Simulation summary

Calculations on WF6 adsorbed on a full inhibitor layer of bis(dimethylamino)dimethylsilane (bound by SiMe2(NMe2)2 → SiC4H12N* + C2H6N*; 1.3 per nm²), less one molecule per cell, on clean (110) surface of tungsten (1.48 nm² supercell) with transition-state theory on rev-vdW-DF2//r2SCAN+rVV10 (remark: not checked against measurements; with estimated vibrations) yield an Arrhenius activation energy E_a,des for desorption of the intact molecule, T = 400 °C of 2.28 eV, a lg(k_des/s⁻¹), molecular desorption, T = 250 °C of -4.3, a lg(k_des/s⁻¹), molecular desorption, T = 400 °C of 0.7 and a lg(k_des/s⁻¹), molecular desorption, T = 550 °C of 3.8.

Calculations on MoO2Cl2 adsorbed on a full inhibitor layer of 1,2-ethanedithiol (bound by ethanedithiol → C2H5S2* + ½ H2; 3.4 per nm²), less one molecule per cell, on pristine TiN(100) (1.78 nm² supercell) with transition-state theory on optB88-vdW//r2SCAN+rVV10 (remark: not checked against measurements; the reference layer relaxed to a lower form; with estimated vibrations) yield an Arrhenius activation energy E_a,des for desorption of the intact molecule, T = 400 °C of 2.78 eV, a lg(k_des/s⁻¹), molecular desorption, T = 250 °C of -7.7, a lg(k_des/s⁻¹), molecular desorption, T = 400 °C of -1.7 and a lg(k_des/s⁻¹), molecular desorption, T = 550 °C of 2.1.

With transition-state theory on r2SCAN+rVV10, we obtain for HfCl4 adsorbed on a full inhibitor layer of phenol (bound by phenol + OH* → C6H5O* + H2O; 4.1 per nm²), less one molecule per cell, on a-SiO₂ slab with 4.1 surface OH per nm² (1.45 nm² supercell) (remark: not checked against measurements; one patch of a glass that a learned potential made; the slab has a lower form; with estimated vibrations) an Arrhenius activation energy E_a,des for desorption of the intact molecule, T = 250 °C of 0.52 eV, a log10 of the desorption prefactor of the molecularly adsorbed species in s⁻¹ at 250 °C of 16.5, a lg(k_des/s⁻¹), molecular desorption, T = 150 °C of 10.3, a lg(k_des/s⁻¹), molecular desorption, T = 250 °C of 11.5 and a lg(k_des/s⁻¹), molecular desorption, T = 350 °C of 12.3.

With transition-state theory on ωB97M-V//r2SCAN+rVV10, we obtain for HfCl4 adsorbed on a full inhibitor layer of butanethiol (bound by BuSH + OH* → C4H9S* + H2O; 3.8 per nm²) on (1̄11) facet of monoclinic HfO₂ bearing 2.3 terminal and 2.3 bridging hydroxyl (OH) groups per square nanometer (1.31 nm² supercell) (remark: not checked against measurements; it binds more strongly between the inhibitors; rates may be too high at low temperature; with estimated vibrations) an Arrhenius activation energy E_a,des for desorption of the intact molecule, T = 250 °C of 1.16 eV, a lg(k_des/s⁻¹), molecular desorption, T = 150 °C of 4.5, a lg(k_des/s⁻¹), molecular desorption, T = 250 °C of 7.2 and a lg(k_des/s⁻¹), molecular desorption, T = 350 °C of 9.0.

With transition-state theory on rev-vdW-DF2//r2SCAN+rVV10, we obtain for bis(ethylcyclopentadienyl)ruthenium adsorbed on a full inhibitor layer of (3-aminopropyl)triethoxysilane (bound by APTES → SiC9H22NO3* + ½ H2; 1.3 per nm²) on clean (0001) surface of ruthenium (1.57 nm² supercell) (remark: not checked against measurements; with estimated vibrations) an Arrhenius activation energy E_a,des for desorption of the intact molecule, T = 250 °C of 0.71 eV, a lg(k_des/s⁻¹), molecular desorption, T = 150 °C of 9.7, a lg(k_des/s⁻¹), molecular desorption, T = 250 °C of 11.4 and a lg(k_des/s⁻¹), molecular desorption, T = 350 °C of 12.5.

Calculations on MoCl5 adsorbed on a full inhibitor layer of butanethiol (bound by BuSH + NH2* → C4H9S* + NH3; 3.4 per nm²) on Si(100)-(2×1) surface with one NH₂ and one H per dimer and all NH₂ groups aligned on one side of the row (1.18 nm² supercell) with transition-state theory on HSE06-D3(BJ)//r2SCAN+rVV10 (remark: not checked against measurements; its electronic state is in doubt; with estimated vibrations) yield an Arrhenius activation energy E_a,des for desorption of the intact molecule, T = 400 °C of 0.49 eV, a lg(k_des/s⁻¹), molecular desorption, T = 250 °C of 11.8 and a lg(k_des/s⁻¹), molecular desorption, T = 400 °C of 12.9.